According to DD-PBE0 on HSE06 geometries, Bi on Sn's site in rutile SnO2 [P42/mnm] (charge 0, spin 1/2, about D2h symmetry, nucleus: Sn with 6 O at 2.04 to 2.08 Å, 3.78 Å from the atom with the most spin, mean of 4 alike) (remark: the isotropic part lacks core polarization) has an isotropic ¹¹⁹Sn hyperfine coupling a of -160 MHz and an axial ¹¹⁹Sn hyperfine coupling b (A∥ = a + 2b) of -3.22 MHz.